Simulation summary

amorphous oxide of In and Ga in the atomic ratio 2:1, O atom (bonded to 3 In and 1 Ga; 3.31 Å from the defect) at interstitial H (charge -1; as H on metal; nearest metals Ga at 1.7 Å, In at 1.9 Å, In at 2.9 Å, In at 3.2 Å and Ga at 3.6 Å) | r2SCAN (remark: such values missed their lab check; a learned potential made the glass; usually not the lowest form at this charge; the sign means little, as η is near 1) | quadrupole coupling C_Q of ¹⁷O -1.95 MHz | field-gradient asymmetry η 0.94
shorted thin-film capacitor of wurtzite-structured AlN(0001) with O-terminated RuO2(101) as top and bottom electrodes, 8 cation planes thick, rutile RuO2 strained to fit the film, single domain, polarized from bottom to top, with one N vacancy in the outermost layer at the bottom interface, one per 50 Å², neutral cell | PBEsol on r2SCAN+rVV10 geometries (remark: not checked against measurements; an electrode reconstructed; the defect may be spread over several sites) | vacancy formation energy (relative to N2 at 0 K, uncorrected) -1.39 eV
O vacancy with added F near the interface of orthorhombic HfO2(100) on amorphous SiO2, 0.3 Å deep in the o-phase HfO2, relative to interface 1 | r2SCAN (remark: one site in one model; not checked against measurements) | binding energy (positive if bound) relative to interstitial F 6.0 Å into the amorphous SiO2 (Fermi level at the VBM of orthorhombic HfO2) 3.37 eV | binding energy (positive if bound) relative to interstitial F 6.0 Å into the amorphous SiO2 (Fermi level at mid-gap of orthorhombic HfO2) 3.37 eV | binding energy (positive if bound) relative to interstitial F 6.0 Å into the amorphous SiO2 (Fermi level at the CBM of orthorhombic HfO2) -1.76 eV
gas-phase dissociative electron attachment e⁻ + ScCl3(NMe3) → ScCl2(NMe3) + Cl⁻ | PBE0-D3(BJ)//ωB97X-D3(BJ) (remark: not checked against measurements) | thermochemical threshold energy at 0 K 1.81 eV
gas-phase abstraction from Al(C2H5)3 by atomic bromine to form Al(CH3CH)(C2H5)2 and HBr | ωB97X-D3(BJ) | reaction entropy at 298 K and 1 bar 33.6 J/(mol K) | zero-point contribution to the reaction enthalpy -16.7 kJ/mol
amorphous oxide of Ga and Zn in the atomic ratio 1:1, O atom (bonded to 2 Ga and 1 Zn; 2.81 Å from the defect) at interstitial H (charge -1; as H on metal; nearest metals Ga at 1.6 Å, Zn at 1.7 Å, Zn at 2.7 Å, Ga at 2.7 Å and Ga at 3.2 Å) | r2SCAN (remark: not checked against measurements; a learned potential made the glass; usually not the lowest form at this charge; includes a lasting rearrangement of the glass; without the cell's charged background, about 0.2 eV higher per unit of positive charge; with the core hole its sign may differ) | initial-state O 1s binding-energy shift (relative to its element's mean in the defect-free film) -0.23 eV | initial-state O 1s binding-energy shift (relative to the same atom without the defect) -0.34 eV
organosilicate glass (SiCOH) with one methyl group to three Si (modelled as Si30C10O55H30), reaction Si-O + H2S → Si-SH + H-O of one molecule with one Si-O bond, at one 1.6 Å bond picked as typical, with the attacked Si bonded to 4 O, and the leaving O to 2 Si at an angle of 145° to the bond, in the product | r2SCAN+rVV10 (remark: the glass is a bond-switching model) | distance from the attacked Si to the leaving O 3.46 Å | distance from the attacked Si to the molecule's S 2.10 Å | distance from the molecule's S to the transferred H 2.97 Å | distance from the leaving O to the transferred H 0.97 Å
amorphous oxide of In and Zn in the atomic ratio 5:1, In atom (bonded to 5 O; 3.72 Å from the defect) at interstitial H (charge -1; as H on metal; nearest metals In at 1.9 Å, In at 1.9 Å, In at 2.3 Å, In at 3.0 Å and Zn at 3.6 Å) | HSE06 on r2SCAN geometries (remark: such values missed their lab check, which had only other elements; a learned potential made the glass; usually not the lowest form at this charge) | quadrupole coupling C_Q of ¹¹⁵In 149 MHz
Si diffusion along the Σ17 (530)[001] symmetric tilt grain boundary in bcc W | RPBE (remark: the same calculation in r2SCAN missed its lab check; may depend on the cell's width) | migration barrier of the pair of substitutional Si and a vacancy on W sites (along [001]) 1.80 eV
SiH3N(CH3)2 adsorbed on a silicon-terminated NiSi2(111) slab precovered with 8.7 chlorine atoms per nm², 1.15 nm² surface supercell | rev-vdW-DF2 (remark: this method missed its lab check on clean surfaces; the surface itself rearranges) | adsorption energy (negative if bound) -0.39 eV
amorphous In-Ga-Zn oxide (In:Ga:Zn = 2:1:3), O atom (neighbours Zn at 1.95 Å (which has 4 O), Zn at 1.96 Å (4 O), Zn at 1.96 Å (4 O), In at 2.39 Å (6 O)), defect-free, quenched sample 3, 1 eV broadening, energy scale calibrated to ZnO's measured peak | r2SCAN with half a core hole (remark: such values missed their lab check; a learned potential made the glass) | onset of the O K-edge absorption (where the cross-section reaches 0.25 Mb) 531.52 eV | centroid of the O K-edge absorption (over 528 to 548 eV) 538.70 eV | peak energy of the O K-edge absorption (1st of 3 peaks) 534.4 eV | peak energy of the O K-edge absorption (2nd of 3 peaks) 538.1 eV | peak energy of the O K-edge absorption (3rd of 3 peaks) 545.5 eV
O interstitial in low-density amorphous InGaZnO4 (5.53 g/cm³), site whose q = 0 optimized structure is a peroxide, cation distances 1.96 Å (Zn) and 2.13 Å (In) for one O, 2.18, 2.24 and 2.33 Å (all In) for the other, n-type limit with EF at the CBM, ½O2 reservoir | DD-PBE0 (remark: a learned potential made the glass; not checked against measurements, and a related check on crystals missed; one site in one model; includes a lasting rearrangement of the glass) | formation energy (charge -2) -2.25 eV
bare Al(111), ordered monolayer of the carboxylic acid C12H22O2 (R-COOH → RCOO* + ½ H2, R = undec-10-enyl), 4.15 molecules per nm², 2 per cell | rev-vdW-DF2 (remark: this kind of calculation missed its lab check; such changes were mostly too negative; a thicker slab binds a little more weakly) | change in work function on coating -1.28 eV
the reaction CH3OH* → CH2OH* + H* on Ir(211) precovered with 1.8 CH2CHCH2 per nm², 1.09 nm² cell | harmonic transition-state theory on optB88-vdW//rev-vdW-DF2 (remark: the same calculation in rev-vdW-DF2 missed its lab check on clean surfaces' barriers; any barrier to entering the layer is left out) | log10 of the reaction probability per collision from the gas (300 °C, if the layer doesn't block it) -1.8
aqueous-phase hydrolysis of the Ge-Si linkage by H3O⁺ in the GeH(SiH3)2-SiH3 cluster representing SiGe, extra explicit H2O: 3, etchant: 1 mol/L, pathway: direct, no adduct | ωB97M-V/C-PCM//B3LYP-D4 (remark: this method missed its lab check; the change with temperature is unreliable; ωB97M-V's barriers for Ge and SiGe are far above those from measured etch rates) | log10 of the Eyring rate per bond in s⁻¹ (80 °C, 1 mol/L of etchant) -19.4 | log10 of the Eyring rate per bond in s⁻¹ (160 °C, 1 mol/L of etchant) -15.0
Ca-Ge co-doped wurtzite GaN with 12.5% Ca and 12.5% Ge on the cation sites, cell and ions relaxed to zero stress, single Ga36Ca6Ge6N48 SQS cell | r2SCAN (remark: not checked against measurements) | electromechanical coupling kt² 2.1 %